Calculated properties

Tl<sub>2</sub>TeBr<sub>6</sub> (P4/mnc), holes in the valence band
functional: HSE06 + spin-orbit coupling
largest ratio of power factor to scattering time at 300 K: 15 ×10¹⁰ W/(m K² s)
largest ratio of power factor to scattering time at 600 K: 20 ×10¹⁰ W/(m K² s)
largest ratio of power factor to scattering time at 900 K: 20 ×10¹⁰ W/(m K² s)

PbS (Cmcm), electrons
functional: r²SCAN + spin-orbit coupling
remark: The undoped crystal's own electrons and holes change the coefficient by 10 μV/K or more up to 10¹⁸ per cm³ at 900 K, and the second set's often at heavier doping and lower temperature too. Those values hang on the gap, and on giving electrons and holes the same relaxation time. r2SCAN usually makes a gap too narrow. HSE06 gives these bands a gap of 1.29 eV
largest ratio of power factor to scattering time at 300 K: 26 ×10¹⁰ W/(m K² s)
largest ratio of power factor to scattering time at 600 K: 66 ×10¹⁰ W/(m K² s)
largest ratio of power factor to scattering time at 900 K: 100 ×10¹⁰ W/(m K² s)

Cs<sub>2</sub>KRhF<sub>6</sub> (Fm-3m), CB electrons
functional: r²SCAN + spin-orbit coupling
largest ratio of power factor to scattering time at 300 K: 14 ×10¹⁰ W/(m K² s)
largest ratio of power factor to scattering time at 600 K: 15 ×10¹⁰ W/(m K² s)
largest ratio of power factor to scattering time at 900 K: 12 ×10¹⁰ W/(m K² s)

Ga8SbAs7 (F-43m), electrons
functional: r²SCAN + spin-orbit coupling
remark: The undoped crystal's own electrons and holes change the coefficient by 10 μV/K or more up to 10¹⁸ per cm³ at 900 K, and the second set's often at heavier doping and lower temperature too. Those values hang on the gap, and on giving electrons and holes the same relaxation time. r2SCAN usually makes a gap too narrow. HSE06 gives these bands a gap of 0.83 eV
largest ratio of power factor to scattering time at 300 K: 1.7 ×10¹⁰ W/(m K² s)
largest ratio of power factor to scattering time at 600 K: 10 ×10¹⁰ W/(m K² s)
largest ratio of power factor to scattering time at 900 K: 27 ×10¹⁰ W/(m K² s)

SrAl2H2 (P-3m1), holes
functional: HSE06 + spin-orbit coupling
largest ratio of power factor to scattering time at 300 K: 2.1 ×10¹⁰ W/(m K² s)
largest ratio of power factor to scattering time at 600 K: 7.6 ×10¹⁰ W/(m K² s)
largest ratio of power factor to scattering time at 900 K: 17 ×10¹⁰ W/(m K² s)

Au<sub>3</sub>SbS<sub>3</sub> (R3c), holes in the valence band
functional: r²SCAN + spin-orbit coupling
peak relaxation-time-normalized power factor at 300 K with S at least 100 μV K⁻¹ in absolute value: 3.2 ×10¹⁰ W/(m K² s)

HfP<sub>2</sub> (Pnma), CB electrons
functional: HSE06 + spin-orbit coupling
largest ratio of power factor to scattering time at 300 K: 0.33 ×10¹⁰ W/(m K² s)
largest ratio of power factor to scattering time at 600 K: 2.6 ×10¹⁰ W/(m K² s)
largest ratio of power factor to scattering time at 900 K: 7.4 ×10¹⁰ W/(m K² s)

CaSnSeS (Pmm2), CB electrons
functional: HSE06 + spin-orbit coupling
peak relaxation-time-normalized power factor at 300 K with S at least 100 μV K⁻¹ in absolute value: 1.7 ×10¹⁰ W/(m K² s)
peak relaxation-time-normalized power factor at 600 K with S at least 100 μV K⁻¹ in absolute value: 11 ×10¹⁰ W/(m K² s)
peak relaxation-time-normalized power factor at 900 K with S at least 100 μV K⁻¹ in absolute value: 31 ×10¹⁰ W/(m K² s)